DFT results

Q: What does r²SCAN give for GeO6PbTe (P312)?
A: The computed Eg is 2.72 eV.

Q: What does r²SCAN give for Cs2TeBr4I2 (I4/mmm)?
A: The mean clamped-ion dielectric constant is 4.082 and the n∞ (orientational average) is 2.020.

Task: estimate the MACE-MPA-0 (machine-learned potential) result for W3Li2 (I4/mmm).
Answer: average volume per atom 16.0 Å3/atom

Q: What does r2SCAN+D3(BJ)-ATM give for potassium palladium hydride (K2PdH6) (Fm-3m)?
A: The average volume per atom is 14.5 Å3/atom.

Q: What does PBEsol give for CMo2N2Ti (P3m1)?
A: The formation energy per atom is -0.75 eV per atom.

Q: What does EAM (force field) give for the Fe-Pd compound Fe7Pd (R-3m) (remark: without LO-TO splitting)?
A: The top zone-centre optical mode is 271 cm⁻¹.

Q: What does LDA give for HgCd2STe2 (C2)?
A: The formation energy per atom is -0.30 eV per atom.

Task: estimate the HSE06 result for TiGeO4 (I41/a) (remark: without LO-TO splitting).
Answer: top zone-centre optical mode 827 cm⁻¹

Q: What does r2SCAN+rVV10 give for mitrofanovite Pt3Te4 (R-3m)?
A: The formation energy per atom is -0.26 eV per atom.

Task: estimate the PET-OMat-S (machine-learned potential) result for cadmium tin selenide (CdSn3Se4) (P4/mmm) (+4.5% [100]/[001] shear strain).
Answer: lowest zone-center optical phonon frequency (negative if imaginary) -38.30 cm⁻¹

Q: What does PBEsol give for BiBr5Cs2IIn (P1) (remark: doubtful)?
A: The mean clamped-ion dielectric constant is 6.569 and the n∞ (orientational average) is 2.563.

Task: estimate the TM result for AsGeNb (I4mm).
Answer: formation energy per atom -0.54 eV per atom

Task: estimate the HSE06 result for Ge4SSeTe2 (R-3m) (pressurized to 1.5 GPa).
Answer: computed Eg 0.39 eV

Task: estimate the r²SCAN result for O4SbSc (P2/c) (remark: doubtful: two programs disagree under PBEsol).
Answer: direction-averaged hole mass mh (harmonic mean) 2.613 mₑ

Task: estimate the HSE06 result for the Yb-Hg-Sn compound YbHgSn (P6_3mc) (ε_biax = +1% in the (0001) plane).
Answer: computed Eg 0.00 eV

Q: What does LDA give for ordered Sn0.2Ge0.6Si0.2 (Imm2)?
A: The formation energy per atom is 0.06 eV per atom.